With LC-ωPBE-D3(BJ)/SMD//B3LYP-D4 with no outer waters and a literature proton hydration energy, we obtain for the aqueous acid–base equilibrium [Ni(CH2N5)2(H2O)4] ⇌ H⁺ + [Ni(CH2N5)2(OH)(H2O)3]⁻ (ligand, in any protonation state: 5-aminotetrazolate) (remark: the same calculation in ωB97M-V/SMD missed its lab check; the method's mean absolute error on like measurements is 4.1 log units; a species may have a lower form) a pKa (25 °C) of 15.8.

With LC-ωPBE-D3(BJ)/SMD//B3LYP-D4 with no outer waters and a literature proton hydration energy, we obtain for the aqueous equilibrium [Zr(C2H3O2)(OH)(H2O)5]²⁺ + H2O ⇌ [Zr(C2H3O2)(OH)2(H2O)5]⁺ + H⁺ (ligand, in any protonation state: acetate) (remark: the same calculation in ωB97M-V/SMD missed its lab check; the method's mean absolute error on like measurements is 4.1 log units) a pKa (25 °C) of 5.4.

Calculations on the aqueous equilibrium [TaO(C6H4O2)(OH)2(H2O)]⁻ ⇌ [TaO(C6H4O2)(OH)3]²⁻ + H⁺ (ligand, in any protonation state: catecholate) with ωB97M-V/C-PCM//B3LYP-D4 with no outer waters and a literature proton hydration energy (remark: the same calculation in ωB97M-V/SMD missed its lab check) yield a pKa (25 °C) of 11.9.

With r2SCAN-D4/SMD//B3LYP-D4 with 12 explicit outer waters, we obtain for the aqueous equilibrium [TeF(OH)3(H2O)] ⇌ [TeOF(OH)2]⁻ + H2O + H⁺ (remark: the same calculation in ωB97M-V/SMD missed its lab check; the method's mean absolute error on like measurements is 2.6 log units; a species may have a lower form) a pKa (25 °C) of 2.3.

With ωB97M-V/SMD//B3LYP-D4 with 12 explicit outer waters, we obtain for the aqueous equilibrium [MoO2(C6H5O2)2] + H2O ⇌ [MoO2(C6H4O2)(C6H5O2)(H2O)]⁻ + H⁺ (ligand, in any protonation state: catecholate) (remark: this method missed its lab check; the method's mean absolute error on like measurements is 1.6 log units) a pKa (25 °C) of 3.6 and a ΔrG⦵(25 °C) of 20.5 kJ/mol.

Calculations on the ionization equilibrium [Ba(H3SiO4)(H2O)8]⁺ ⇌ H⁺ + [Ba(H2SiO4)(H2O)8] in aqueous media (ligand, in any protonation state: silicate) with r2SCAN-D4/SMD//B3LYP-D4 with no outer waters and a literature proton hydration energy (remark: the same calculation in ωB97M-V/SMD missed its lab check; the method's mean absolute error on like measurements is 4.0 log units) yield a pKa (25 °C) of 15.4.

Calculations on the acid dissociation [Mg(C4H4O6)(H2O)5] ⇌ [Mg(C4H3O6)(H2O)4]⁻ + H2O + H⁺ in aqueous solution (ligand, in any protonation state: L-tartrate) with LC-ωPBE-D3(BJ)/SMD//B3LYP-D4 with no outer waters and a literature proton hydration energy (remark: the same calculation in ωB97M-V/SMD missed its lab check; the method's mean absolute error on like measurements is 4.1 log units) yield a pKa (25 °C) of 16.0.

Calculations on [Ta(C2O4)(OH)4]⁻ = [TaO(C2O4)(OH)3]²⁻ + H⁺ (aqueous) (ligand, in any protonation state: oxalate) with ωB97M-V/SMD//B3LYP-D4 with 12 explicit outer waters (remark: this method missed its lab check; the method's mean absolute error on like measurements is 1.6 log units) yield a pKa (25 °C) of 8.3 and a ΔrG⦵(25 °C) of 47.3 kJ/mol.

With ωB97M-V/C-PCM//B3LYP-D4 with no outer waters and a literature proton hydration energy, we obtain for the aqueous acid–base equilibrium [Cu(CH2N5)2(H2O)3] ⇌ H⁺ + [Cu(CH2N5)2(OH)(H2O)2]⁻ (ligand, in any protonation state: 5-aminotetrazolate) (remark: the same calculation in ωB97M-V/SMD missed its lab check) a pKa (25 °C) of 6.3.

With PBE0-D3(BJ)/SMD//B3LYP-D4 with 12 explicit outer waters, we obtain for the equilibrium [CeF5(H2O)2]⁻ ⇌ [CeF5(OH)]²⁻ + H2O + H⁺ in aqueous solution (remark: the same calculation in ωB97M-V/SMD missed its lab check; the method's mean absolute error on like measurements is 2.2 log units) a pKa (25 °C) of 6.6.

With r2SCAN-D4/SMD//B3LYP-D4 with 12 explicit outer waters, we obtain for the ionization equilibrium [Y(SO4)(H2O)7]⁺ ⇌ H⁺ + [Y(SO4)(OH)(H2O)6] in aqueous media (ligand, in any protonation state: sulfate) (remark: the same calculation in ωB97M-V/SMD missed its lab check; the method's mean absolute error on like measurements is 2.6 log units) a pKa (25 °C) of 4.4.

With PBE0-D3(BJ)/SMD//B3LYP-D4 with 12 explicit outer waters, we obtain for [In(C2H3N3)2(H2O)4]³⁺(aq) ⇌ [In(C2H3N3)2(OH)(H2O)3]²⁺(aq) + H⁺(aq) (ligand, in any protonation state: 1,2,4-triazole) (remark: the same calculation in ωB97M-V/SMD missed its lab check; the method's mean absolute error on like measurements is 2.2 log units) a pKa (25 °C) of 3.4.

Calculations on the ionization equilibrium [Sr(C5H7O2)(H2O)6]⁺ ⇌ H⁺ + [Sr(C5H7O2)(OH)(H2O)5] in aqueous media (ligand, in any protonation state: acetylacetonate) with r2SCAN-D4/SMD//B3LYP-D4 with no outer waters and a literature proton hydration energy (remark: the same calculation in ωB97M-V/SMD missed its lab check; the method's mean absolute error on like measurements is 4.0 log units) yield a pKa (25 °C) of 17.2.

Calculations on the reaction [Y(C6H5O2)(H2O)6]²⁺ + H2O = [Y(C6H4O2)(H2O)7]⁺ + H⁺ in water (ligand, in any protonation state: catecholate) with r2SCAN-D4/SMD//B3LYP-D4 with no outer waters and a literature proton hydration energy (remark: the same calculation in ωB97M-V/SMD missed its lab check; the method's mean absolute error on like measurements is 4.0 log units) yield a pKa (25 °C) of 6.7.